First-principles data

When a freestanding sheet of ordered Sn0.5Ge0.5SSe in Pm, monoclinic (1L) is calculated with PET-MAD-S 1.6 (machine-learned potential) (remark: doubtful: it includes the strain energy of another functional's geometry), the formation energy from the elements is -0.3 eV/atom.
We ran DFT-HSE06 on Sn2LaRbO6 in P4/mmm, tetragonal and found that its theoretical band-gap energy is 2.4 eV.